Simulation summary

Formula  Symmetry  System  Method  Remark  Result
gallium(II) oxide (GaO)  Immm  (010)-oriented surface, 4.0 Å thick film  PBEsol+D3  doubtful: it includes the strain energy of another functional's geometry  surface energy σ 0.72 J m⁻²
NbV4In intermetallic  F-43m  neutral indium monovacancy (v_In), cell size N_atoms = 24  DFT-r2SCAN  doubtful: the average over energy may be far from the value at the Fermi level itself, and can even change the other way  density of electronic states g(E) within roughly 0.4 eV on either side of the Fermi level 1.185 states/eV per atom
Ag2AuIn intermetallic  P3m1  -  DFT-r2SCAN  doubtful  density of electronic states g(E) within roughly 0.2 eV on either side of the Fermi level 0.243 states/eV per atom; ⟨vF⟩ 11.78 10⁵ m/s
palladium gold bismuth antimonide Pd3AuBi2Sb6  R-3  substitutional tin impurity at the bismuth site (SnBi), site fraction 1/8  DFT-PBEsol  -  density of electronic states g(E) within roughly 0.4 eV on either side of the Fermi level 0.407 states/eV per atom